crystal	system	functional	remark	initial-state O 1s core-level shift (CLS) from the mean O binding energy in the defect-free film [eV]	initial-state chemical shift of the O 1s XPS binding energy from the same atom's defect-free value [eV]
amorphous In-Zn mixed oxide with a molar In-to-Zn ratio of 2:1	O atom (bonded to 3 In and 1 Zn; 2.69 Å from the defect) at an O vacancy with one H 2.8 Å away (charge -1; as H on metal; the missing O was bonded to 3 In; the metals nearest to the vacant site are In at 1.4 Å, Zn at 2.0 Å, Zn at 2.4 Å, In at 2.5 Å and Zn at 3.2 Å)	r2SCAN meta-GGA	not checked against measurements; a learned potential made the glass; the structure isn't a minimum in HSE06; it may ionize in a larger cell; metals trap two of the electrons, and in HSE06 such forms are almost never as stable as charge +1; without the cell's charged background, about 0.2 eV higher per unit of positive charge; with the core hole its sign may differ	-0.10	0.19
amorphous In-Ga-Zn oxide (In:Ga:Zn = 2:3:1)	O atom (bonded to 1 In and 2 Ga; 3.90 Å from the defect) at interstitial H (charge -1; as a hydroxyl; nearest metals Zn at 2.3 Å, Ga at 2.5 Å, In at 2.7 Å, In at 3.0 Å and Ga at 3.1 Å)	r2SCAN meta-GGA	not checked against measurements; a learned potential made the glass; it may ionize in a larger cell; metals trap two of the electrons, and in HSE06 such forms are almost never as stable as charge +1; includes a lasting rearrangement of the glass; without the cell's charged background, about 0.2 eV higher per unit of positive charge; with the core hole its sign may differ	0.14	0.07
amorphous In-Zn oxide (In:Zn = 5:1)	O atom (bonded to 3 In; 2.59 Å from the defect) at an O vacancy (charge +2; the missing O was bonded to 4 In; nearest metals In at 2.2 Å, In at 2.2 Å, In at 2.4 Å, In at 2.4 Å and In at 3.0 Å)	r2SCAN meta-GGA	not checked against measurements; a learned potential made the glass; without the cell's charged background, about 0.2 eV higher per unit of positive charge; with the core hole its sign may differ	-0.41	0.38
amorphous Ga-Zn oxide (Ga:Zn = 1:5)	O atom (bonded to 1 Ga and 3 Zn; to 1 Ga and 2 Zn without the defect; 2.94 Å from the defect) at an O vacancy (charge 0; the missing O was bonded to 1 Ga and 3 Zn; nearest metals Ga at 1.4 Å, Zn at 1.7 Å, Zn at 2.0 Å, Zn at 2.3 Å and Zn at 3.4 Å)	r2SCAN meta-GGA	not checked against measurements; a learned potential made the glass; with the core hole its sign may differ	0.27	0.47
amorphous In-Ga oxide (In:Ga = 2:1)	O atom (bonded to 3 In and 1 Ga; 3.82 Å from the defect) at interstitial H (charge +1; as a hydroxyl; nearest metals In at 2.5 Å, In at 2.7 Å, In at 2.7 Å, In at 2.8 Å and In at 2.9 Å)	r2SCAN meta-GGA	not checked against measurements; a learned potential made the glass; without the cell's charged background, about 0.2 eV higher per unit of positive charge; with the core hole its sign may differ	0.84	0.09
amorphous In-Ga mixed oxide with a molar In-to-Ga ratio of 1:2	O atom (bonded to 1 In and 2 Ga; to 2 In and 2 Ga without the defect; 2.47 Å from the defect) at interstitial H (charge -1; as a hydroxyl; nearest metals Ga at 2.3 Å, Ga at 2.5 Å, Ga at 2.5 Å, Ga at 2.6 Å and In at 3.0 Å)	r2SCAN meta-GGA	not checked against measurements; a learned potential made the glass; metals trap two of the electrons, and in HSE06 such forms are almost never as stable as charge +1; includes a lasting rearrangement of the glass; without the cell's charged background, about 0.2 eV higher per unit of positive charge; with the core hole its sign may differ	-0.80	-0.55
amorphous Ga-Zn oxide (Ga:Zn = 1:1)	O atom (bonded to 1 Ga and 2 Zn; 3.86 Å from the defect) at interstitial H (charge +1; as a hydroxyl; nearest metals Zn at 2.4 Å, Zn at 2.5 Å, Zn at 2.5 Å, Ga at 3.0 Å and Zn at 3.0 Å)	r2SCAN meta-GGA	not checked against measurements; a learned potential made the glass; without the cell's charged background, about 0.2 eV higher per unit of positive charge; with the core hole its sign may differ	-0.13	0.29
amorphous In-Ga-Zn oxide (In:Ga:Zn = 2:1:3)	O atom (neighbours Ga at 1.90 Å (which has 4 O), Zn at 1.91 Å (4 O), In at 2.08 Å (5 O); 3.68 Å from the defect) at interstitial H (charge -1; as H on metal; nearest metals Zn at 1.7 Å, Ga at 1.8 Å, In at 2.6 Å, Ga at 3.0 Å and Zn at 3.0 Å)	r2SCAN meta-GGA	not checked against measurements; a learned potential made the glass; usually not the lowest form at this charge; without the cell's charged background, about 0.2 eV higher per unit of positive charge; with the core hole its sign may differ	-0.41	-0.33
amorphous In-Zn oxide (In:Zn = 1:5)	O atom (bonded to 4 Zn; 3.88 Å from the defect) at interstitial H (charge -1; as a hydroxyl; nearest metals Zn at 2.4 Å, Zn at 2.4 Å, In at 2.6 Å, Zn at 2.7 Å and In at 2.9 Å)	r2SCAN meta-GGA	not checked against measurements; a learned potential made the glass; it may ionize in a larger cell; metals trap two of the electrons, and in HSE06 such forms are almost never as stable as charge +1; without the cell's charged background, about 0.2 eV higher per unit of positive charge; with the core hole its sign may differ	0.38	-0.06
amorphous Ga-Zn mixed oxide with a molar Ga-to-Zn ratio of 1:2	O atom (of a hydroxyl; neighbours Zn at 2.00 Å (which has 5 O), Zn at 2.03 Å (4 O); H at 0.974 Å; 0.97 Å from the defect) at interstitial H (charge -1; as a hydroxyl; nearest metals Zn at 2.4 Å, Zn at 2.4 Å, Zn at 2.7 Å, Zn at 2.9 Å and Ga at 3.3 Å)	r2SCAN meta-GGA	not checked against measurements; a learned potential made the glass; metals trap two of the electrons, and in HSE06 such forms are almost never as stable as charge +1; includes a lasting rearrangement of the glass; without the cell's charged background, about 0.2 eV higher per unit of positive charge; with the core hole its sign may differ	-0.41	-0.10
amorphous In-Ga oxide (In:Ga = 1:5)	O atom (bonded to 2 In and 1 Ga; to 1 In and 2 Ga without the defect; 3.84 Å from the defect) at interstitial H (charge -1; as H on metal; nearest metals In at 1.7 Å, Ga at 2.3 Å, Ga at 2.7 Å, Ga at 2.9 Å and Ga at 3.0 Å)	r2SCAN meta-GGA	not checked against measurements; a learned potential made the glass; usually not the lowest form at this charge; includes a lasting rearrangement of the glass; without the cell's charged background, about 0.2 eV higher per unit of positive charge; with the core hole its sign may differ	-0.04	0.43
low-density amorphous structure of InGaZnO4 at 4.75 grams per cubic centimetre	O atom (bonded to 2 Ga and 1 Zn; 2.78 Å from the defect) at an O vacancy (charge +2; the missing O was bonded to 2 Ga and 2 Zn; nearest metals Ga at 1.7 Å, Zn at 2.1 Å, Ga at 2.5 Å, Zn at 2.7 Å and Ga at 3.1 Å)	r2SCAN meta-GGA	not checked against measurements; a learned potential made the glass; includes a lasting rearrangement of the glass; without the cell's charged background, about 0.2 eV higher per unit of positive charge; with the core hole its sign may differ	0.51	0.27